compound, system, theory, remark, result
CF3COOH on CH3-passivated amorphous SiO2 with 4.1 Si-bound CH3 groups per square nanometre, "molecular adsorption, coverage 0.69 nm⁻²", rev-vdW-DF2//r2SCAN+rVV10, "not checked against measurements; one small patch, and a learned potential made the glass", adsorption energy (negative if bound) -0.60 eV
"RuCpEt(CO)2 adsorbed on Si(100)-(2×1), with one H on each dimer atom", "molecular adsorption, coverage 0.85 nm⁻²", rev-vdW-DF2//r2SCAN+rVV10, not checked against measurements, adsorption energy (negative if bound) -0.49 eV
NbCl5 on Ir(111) with one fcc-hollow O per four surface Ir atoms in a (2×2) arrangement, "molecular adsorption, coverage 0.98 nm⁻²", rev-vdW-DF2, "not checked against measurements; partly dissociated, with a bond stretched by over 18%; at best metastable, as a reacted form is lower in r2SCAN+rVV10; a bond of the surface opens", adsorption energy (negative if bound) -2.55 eV
"SnMe(NMe2)3 adsorbed on hydroxylated α-Al2O3(0001), with 15.3 bridging OH per nm²", "molecular adsorption, coverage 0.73 nm⁻²", RPBE-D3//r2SCAN+rVV10, not checked against measurements, adsorption energy (negative if bound) -1.17 eV
AlEt3 adsorbed on β-Si3N4(0001) with 6.0 NH2 and 6.0 NH per nm², "molecular adsorption, coverage 0.67 nm⁻²", r2SCAN+rVV10, "not checked against measurements; counts from the monomer, though the vapour can be largely dimers", adsorption energy (negative if bound) -1.62 eV
CO adsorbed on Mo(111), -, RPBE//rev-vdW-DF2, the same calculation in rev-vdW-DF2 missed its lab check, "adsorption energy (negative if bound) -1.42 eV; formation energy (against CH4(g), H2O(g) and H2(g)) 1.29 eV"
"atomic Cl adsorbed on hydroxylated rutile SnO2(110), with 4.7 terminal OH and 4.7 bridging OH per nm²", θ = 0.78 nm⁻², r2SCAN+rVV10, not checked against measurements; depends on the slab's thickness, adsorption energy (negative if bound) -0.73 eV; adsorption energy (against half a free Cl2 molecule) 0.58 eV
"ZnEt2 adsorbed on fluorinated monoclinic HfO2(-111), with 18.3 F per nm²", "molecular adsorption, coverage 0.76 nm⁻²", r2SCAN+rVV10, "not checked against measurements; the surface is metastable, as it has a lower form; a bond of the surface opens", adsorption energy (negative if bound) -0.66 eV
"SiH2I2 adsorbed on Ru(0001), with a quarter layer of O in hcp hollows (2×2)", "coverage 0.99 per nm², intact", r2SCAN+rVV10, "not checked against measurements; at best metastable, as a reacted form is lower in r2SCAN+rVV10", adsorption energy (negative if bound) -1.38 eV
"acetic acid adsorbed on bare Si0.5Ge0.5(100), with buckled dimers (p(2×2))", "molecular adsorption, coverage 0.82 nm⁻²", RPBE-D3//r2SCAN+rVV10, the same calculation in r2SCAN+rVV10 missed its lab check; one random arrangement of the alloy, adsorption energy (negative if bound) -0.91 eV
"AlMe3 adsorbed on GaAs(110), with one OH on each top Ga and one H on each top As", "molecular adsorption, coverage 0.74 nm⁻²", rev-vdW-DF2//r2SCAN+rVV10, "not checked against measurements; counts from the monomer, though the vapour can be largely dimers; the surface is metastable, as it has a lower form; at best metastable, as a reacted form is lower in r2SCAN+rVV10", adsorption energy (negative if bound) -1.41 eV
CH2NH adsorbed on Co/Si-terminated CoSi2(110), -, rev-vdW-DF2, this method missed its lab check, "adsorption energy (negative if bound) -1.94 eV; formation energy (against CH4(g), NH3(g) and H2(g)) 0.47 eV"
N2O on hydroxylated β-Ga2O3(010) with 5.8 nm⁻² terminal and 5.8 nm⁻² bridging OH, "molecular adsorption, coverage 0.73 nm⁻²", r2SCAN+rVV10, not checked against measurements, adsorption energy (negative if bound) -0.41 eV
"CoCp2 adsorbed on bare NiSi(010), in the setting Pnma, whose b is the shortest axis", "molecular adsorption, coverage 0.89 nm⁻²", rev-vdW-DF2, "not checked against measurements; partly dissociated, with a bond stretched by over 18%; the thin slab distorts; the surface is metastable, as it has a lower form", adsorption energy (negative if bound) -1.42 eV
adsorbed H2O2 on bare Cu(111), "molecular adsorption, coverage 1.14 nm⁻²", r2SCAN+rVV10, "this method missed its lab check; at best metastable, as a reacted form is lower in r2SCAN+rVV10", adsorption energy (negative if bound) -0.52 eV
adsorbed N2 on the Al-terminated γ-TiAl(110) surface, -, optB88-vdW//rev-vdW-DF2, the same calculation in rev-vdW-DF2 missed its lab check, adsorption energy (negative if bound) -1.27 eV; formation energy (against NH3(g) and H2(g)) 0.27 eV